- tetragonal BaCu$_{2}$S$_{2}$, [110] axis strained by +1.5%, remaining dimensions unchanged: vdW-DF-cx (remark: without LO-TO splitting) highest-frequency Γ mode without LO–TO splitting 292 cm⁻¹
- La$_{2}$In$_{2}$Ge$_{2}$O in I4/mmm: SevenNet-0 (machine-learned potential) c$_{44}$ 20.93 GPa, Poisson's ratio (Hill) 0.297, polycrystalline longitudinal sound velocity 3.614 km s⁻¹, transverse wave speed c$_{T}$ in a polycrystalline solid 1.940 km s⁻¹, Θ$_{D}$ (elastic) 222.4 K